Computed values

AlN(0001) with 0.75 ML NH2 and 0.25 ML NH3 on the surface Al atoms, after the reaction N-H* + MoOCl4 → N-MoOCl3* + HCl, H2 adsorbed, 1.00 nm² supercell, gas pressure 10 Pa by transition-state theory on HSE06-D3(BJ)//r2SCAN+rVV10 (remark: not checked against measurements; the polar slab has an unscreened field; the precursor's own reaction is doubtful; the reference surface relaxed to a lower form) → log10 of the equilibrium fractional coverage by the intact molecule, ignoring reactions (250 °C) -7.3
α-cristobalite SiO2(101) slab bearing 4.9 single silanols (≡Si-OH) per square nanometer of surface, band of the Si-O stretch of OH bonded to Si (the lower in wavenumber of 2 such; one mode per cell) at the reacting site after the step O-SiH3* + H2O → O-SiH2(OH)* + H2 (earlier: SiH3(NiPr2) binds at O-H and loses NiPr2 as HNiPr2), lateral cell size 1.6 nm² by PBEsol (remark: not checked against measurements; the product may have lower forms; rough, from few k-points) → infrared intensity (per cell, summed over both in-plane directions) 27 km/mol
vacuum-separated Hf0.5Zr0.5O2 (010) slab containing 2 cation planes and constructed from the non-centrosymmetric orthorhombic structure (space group Pca2_1), polar axis c, Hf and Zr in alternate planes, in-plane lattice relaxed, with areas as cut, bare by r2SCAN+rVV10 (remark: not checked against measurements; the film left that phase as it relaxed, and what it became depends on the search) → mean bond length of O bound to 2 cations (at the surface) 1.96 Å, mean Bader charge of O bound to 2 cations (at the surface) -1.20 e, mean bond length of O bound to 4 cations (at the surface) 2.22 Å, mean Bader charge of O bound to 4 cations (at the surface) -1.36 e
clean α-Al2O3(0001) surface, surface Al atom (bonded to 3 O, and to O of the adsorbate; 0.3 Å above the adsorbate-free surface's top heavy atom) beside intact adsorbed acetic acid, areal coverage of 0.73 per square nanometer by HSE06 ΔSCF on r2SCAN+rVV10 geometries (remark: its calibration, in a metal, may not carry over; at best metastable, as a reacted form is lower) → core-level Al 2p3/2 binding energy (from the vacuum level of the adsorbate-free surface, calibrated to one measured line) 78.48 eV